Simulation summary

r2SCAN on HSE06 geometries gives a magnesium-on-zinc substitution adjacent to a lithium-on-zinc substitution in InGaZnO4 [P2/m] (Ga/Zn row ordering, 0 charge state, spin-1/2, near-C1 symmetry) a total gallium spin population of -0.02 electrons, a total indium spin population of 0.00 electrons, a total lithium spin population of -0.01 electrons, a total magnesium spin population of 0.00 electrons, a total oxygen spin population of 1.01 electrons and a total zinc spin population of 0.01 electrons.

PBEsol on HSE06 geometries gives Ti on Ga's site next to interstitial H in β-Ga2O3 [C2/m] (charge +1, spin 1/2, on the Ga site with 6 O at a mean 2.00 Å, about C1 symmetry) a total gallium spin population of 0.09 electrons, a total hydrogen spin population of 0.00 electrons, a total oxygen spin population of 0.14 electrons and a total titanium spin population of 0.77 electrons.

r2SCAN on HSE06 geometries gives an oxygen-on-nitrogen substitution adjacent to a manganese-on-gallium substitution in GaN (+1 charge state, spin-2, near-Cs symmetry) a total gallium spin population of 0.10 electrons, a total manganese spin population of 3.77 electrons, a total nitrogen spin population of 0.04 electrons and a total oxygen spin population of 0.08 electrons.

DD-PBE0 on HSE06 geometries gives a zirconium-on-gallium substitution in GaP (-1 charge state, spin-1, nearly tetrahedral (Td)) (remark: a mean over unlike nuclei or directions) a total gallium spin population of 0.40 electrons, a total phosphorus spin population of 0.55 electrons and a total zirconium spin population of 1.05 electrons.

HSE06 hybrid DFT gives Ga on Mg's site next to a vacancy of Mg in MgO [Fm-3m] (charge +2, spin 3/2, about C2v symmetry) a total gallium spin population of 0.00 electrons, a total magnesium spin population of -0.06 electrons and a total oxygen spin population of 3.06 electrons.

DD-PBE0 on HSE06 geometries predicts that Ga on Zr's site next to Ge on Zr's site in monoclinic ZrO2 [P21/c] (charge 0, spin 1/2, about C1 symmetry) (remark: a lower, rearranged state exists) has a total gallium spin population of -0.01 electrons, a total germanium spin population of -0.01 electrons, a total oxygen spin population of 1.02 electrons and a total zirconium spin population of -0.01 electrons.